{"compound": "trigonal ordered Zr0.5Ti0.5", "space_group": "P-3m1", "method": "DFT-PBEsol", "volume per atom [Å³ per atom]": 20}
{"compound": "Ba2ZrNbO6", "space_group": "P4/mmm", "method": "DFT-r2SCAN", "volume per atom [Å³ per atom]": 14}
{"compound": "monoclinic AgAsO2", "space_group": "C2", "system": "+1% uniaxial strain along [001]", "method": "DFT-PBEsol", "min. optical phonon freq. at Γ (imag. as negative) [cm^-1]": 50.13, "mean high-frequency relative permittivity": 4.625, "long-wavelength index of refraction (isotropic average)": 2.151}
{"compound": "MnI2", "system": "sheet", "method": "DFT-PBEsol", "remark": "not the ground state", "E_vac − E_CBM [eV]": 4.4}
{"compound": "gallium telluride (GaTe)", "system": "freestanding sheet, +0.8% biaxial strain in its plane", "method": "DFT (LDA)", "remark": "without LO-TO splitting", "highest-frequency Γ mode without LO–TO splitting [cm^-1]": 290}
{"compound": "K2NaGaP2", "space_group": "Ibam", "system": "-1.5% uniaxial strain along [010]", "method": "DFT-PBE", "elastic strain energy [meV atom⁻¹]": 0.635, "applied uniaxial stress (σ > 0 for tension) [GPa]": -0.473}
{"compound": "tetragonal hafnium niobium oxide (Hf3NbO8)", "space_group": "P-4m2", "system": "-1.6% biaxial strain in the (110) plane", "method": "DFT-r2SCAN", "volume per atom [Å³ per atom]": 11}
{"compound": "Ba2FeNbO6", "space_group": "P4/mmm", "system": "+1.2% uniaxial strain along [001]", "method": "PET-OMat-S (machine-learned potential)", "remark": "not the ground state", "volume per atom [Å³ per atom]": 14}